First-principles data

compound & symmetry & method & density of states within about 0.2 eV of the Fermi energy [states/eV per atom] \\
\hline
HfTa2VC3 (hafnium tantalum vanadium carbide) & R3m & vdW-DF-cx & 0.630 \\